Formula, Symmetry, Method, Remark, Heat of formation [eV/atom], experimental value
Sc2ZrTaN4, P2/m, LDA, doubtful: it includes the strain energy of another functional's geometry, -2.37, -
Ir2Pt7, "P-31m, No. 162", HSE06, -, 0.06, -
Mn4Rh4Ir3RuSi4, "P-43m, No. 215", PBEsol, -, -0.49, -
C4H6N2Se3, P21/c, r2SCAN+D3(BJ), -, 0.09, -
RbAsS3, "Immm, No. 71", PET-MAD-S 1.6 (machine-learned potential), -, -0.62, -
B2AsSb, R3m, PBEsol, -, 0.23, -
LaFBr2, "R3m, No. 160", r2SCAN, doubtful: it includes the strain energy of another functional's geometry, -3.15, -
pyrite-type SiO2, "Pa-3, No. 205", RPA@r2SCAN, -, -2.56, SiO2 (phase not stated): formation enthalpy = -910.7 kJ/mol (298 K)
In2AlSbAs2, "Imm2, No. 44", PET-OMat-S (machine-learned potential), -, -0.22, -
FePbSi, "Ima2, No. 46", r2SCAN, not the ground state; doubtful: it includes the strain energy of another functional's geometry, 0.44, -
Zn4SSe2Te, "I-42m, No. 121", PBEsol, -, -0.62, -
LuBiH2O2S2, "Pm, No. 6", HSE06, -, -1.46, -
PbSnSTe, P21/m, WC, -, -0.49, -
IrSn, "R-3m, No. 166", r2SCAN, -, 0.10, -
Hf3TaS5Te3, P3m1, optB88-vdW, -, -1.32, -
UPd2Ga2, I4/mmm, MACE-MPA-0 (machine-learned potential), -, -0.41, -
SrAl2SnO6, P4/mmm, AM05, -, -2.44, -
AgCuAlInSe4, "I-4, No. 82", PBEsol, -, -0.47, -
ScCsSe2, "R-3m, No. 166", r2SCAN, -, -1.85, -
EuCa2Sn4, "Immm, No. 71", BEEF-vdW, -, -0.52, -
C12H8AgN5S3, "C2, No. 5", rVV10, doubtful: it relaxed to a cell whose proportions differ from the given one's by over 8%, 0.09, -
RuIn3, "P42/mnm, No. 136", r2SCAN+rVV10, -, -0.23, -
Mo3Si4Ge2, "C2, No. 5", SCAN+rVV10, doubtful: it includes the strain energy of another functional's geometry, -0.32, -
W2RhAl3, "R-3m, No. 166", PBEsol, -, -0.31, -
Sc4BiS3, "I4/mmm, No. 139", SOGGA, doubtful: it includes the strain energy of another functional's geometry, -1.50, -
Mg2Al2S3Te2, "P-3m1, No. 164", BEEF-vdW, -, -1.04, -
CaScAg2Ge2, P-3m1, AM05, doubtful: it includes the strain energy of another functional's geometry, -0.50, -
β-CuAlO2, -, LAK, doubtful: it includes the strain energy of another functional's geometry, -2.21, -
Cd5MgS5Te, "P3m1, No. 156", PBEsol, -, -0.68, -
PbZrSi2O7, "C2, No. 5", MACE-MPA-0 (machine-learned potential), -, -2.81, -
Mo6NiGa, "Pm-3, No. 200", BEEF-vdW, -, -0.04, -
PdSiS, "Pca21, No. 29", PBEsol, -, -0.61, -